DFT results

crystal & space group & system & theory & remark & principal ⁵⁹Co hyperfine value (smallest in size) [MHz] & principal ⁵⁹Co hyperfine value (middle in size) [MHz] & principal ⁵⁹Co hyperfine value (largest in size) [MHz] & core-polarization part of the isotropic ⁵⁹Co hyperfine coupling [MHz] \\
\hline
zinc blende gallium(III) arsenide & F$\bar{4}$3m & point defect Co$_{Ga}$, charge -1, spin 3/2, about Td symmetry, nucleus: Co with 4 As at 2.42 Å, part of the defect and with the most spin & HSE06 & transition-metal guests' couplings missed their lab check; the orbital term is left out, and may be large & -79.1 & -79.1 & -79.1 & -207 \\